Simulation summary

Q: What does HSE06 hybrid DFT give for titanium dioxide (Pnma)?
A: The calculated smallest direct gap is 4.692 eV.
Measurements on TiO2 (anatase, I41/amd) find a smallest direct gap of 3.5 eV.

Q: What does r2SCAN+D3(BJ) give for a neutral $\mathrm{O_{i}}$ center in HfZr$_{2}$S$_{6}$ (P-3m1) (36-atom cell)?
A: The largest shift of a host atom is 0.919 Å.

Task: estimate the DFT (PBE) result for tin disulfide (I-42d).
Answer: calculated band gap 1.90 eV
In experiments on SnS2 (hexagonal, P-3m1), the band gap is 2.3 eV.

Q: What does DFT (PBEsol) give for the (100) surface of Mn2AlB2 MAB phase (Cmmm) (7.2 Å film)?
A: The mean distance to the nearest neighbour is 1.997 Å, the distance between the film's outermost nuclei is 5.853 Å and the shortest distance between two atoms is 1.748 Å.

Q: What does HSE06@PBE give for the gallium phosphide(110) surface (13.6 Å film)?
A: The calculated band gap is 1.64 eV.
In the lab, bulk GaP (sphalerite, F-43m) shows a band gap of 2.24 eV (298 K).

Q: What does DFT (PBE) give for the WGeSi(010) surface (Cmcm) (16.1 Å film)?
A: The density of states within about 0.2 eV of the Fermi level is 0.483 states/eV per atom.

Q: What does PET-OMat-S (machine-learned potential) give for LiMg$_{2}$Sn (Cm) (remark: without LO-TO splitting)?
A: The highest zone-center phonon frequency is 295 cm⁻¹.

Task: estimate the PET-MAD-S 1.6 (machine-learned potential) result for CaPd2As2 (I4/mmm).
Answer: volume 18.9 Å³ per atom

Q: What does PET-MAD-S 1.6 (machine-learned potential) give for a $\mathrm{Zn_{Al}}$ center (site 1 of 2) in aluminum carbide (C2/m) (under +1.2% of biaxial strain in the (11-20) plane, 1 in 16)?
A: The substitution energy is 2.54 eV.

Q: What does DFT (PBEsol) give for CuPt-type Ga$_{2}$AsSb?
A: The formation energy is -0.19 eV per atom.

Q: What does DFT-LDA give for Zn$_{5}$S$_{4}$Te (I-4m2)?
A: The calculated smallest direct gap is 1.001 eV.

Q: What does HSEsol give for a two-dimensional (2D) nanosheet of Ga$_{2}$SeS (P-3m1) (3 layers)?
A: The calculated band gap is 2.31 eV.

Task: estimate the PBE+D3(BJ) result for Pb substituting for Bi in BiTaS4 (P-6m2) (1 in 4).
Answer: lattice constant a 3.470 Å and mean distance from the doped site to its 6 nearest neighbours 2.690 Å

Q: What does DFT (PBE) give for Si$_{5}$C$_{3}$ (P-43m)?
A: The volume is 12.8 Å³ per atom.

Task: estimate the PET-OMat-S (machine-learned potential) result for a neutral Mo vacancy in TiMo2CrB4 (Amm2) (24-atom cell, from the pure elements).
Answer: formation energy 3.42 eV

Task: estimate the WC result for the TiGeO$_{4}$(010) surface (Cmmm) (6.4 Å film) (remark: doubtful: it includes the strain energy of another functional's geometry).
Answer: surface energy 0.76 J/m²

Q: What does DFT (PBEsol) give for the δ′-niobium nitride(10-10) surface (P6$_{3}$/mmc) (5.1 Å film)?
A: The surface energy is 2.48 J/m².

Task: estimate the r2SCAN meta-GGA result for the (110) surface of Ni3Sn4 (C2/m) (7.6 Å film).
Answer: density of states within about 0.2 eV of the Fermi level 0.623 states/eV per atom

Task: estimate the DFT (PBE) result for a $\mathrm{Ge_{Sn}}$ center in kesterite CZTS (1 in 4).
Answer: lattice constant a 5.444 Å, lattice constant c 10.86 Å, mean distance from the doped site to its 4 nearest neighbours 2.307 Å and change in volume per atom -1.662 %

Task: estimate the DFT (PBEsol) result for the NiAl$_{4}$(110) surface (I4/m) (4.3 Å film).
Answer: work function 4.52 eV

Q: What does DFT (PBE) give for the cobalt disilicide(11-20) surface (P-3m1) (7.0 Å film)?
A: The density of states within about 0.2 eV of the Fermi level is 0.750 states/eV per atom.

Task: estimate the DFT (PBEsol) result for a neutral $\mathrm{In_{Sb}}$ center (next to 4 In) in In$_{2}$GaSb$_{3}$ (P3m1) (24-atom cell).
Answer: density of states within about 0.4 eV of the Fermi level 0.201 states/eV per atom

Q: What does DFT (PBE) give for a neutral $\mathrm{v_{Ru}}$ center in TaRuN (P4/nmm) (24-atom cell)?
A: The largest shift of a host atom is 0.077 Å.

Q: What does DFT-LDA give for the (010) surface of ReCoP (Pnma) (3.8 Å film)?
A: The density of states within about 0.2 eV of the Fermi level is 1.016 states/eV per atom.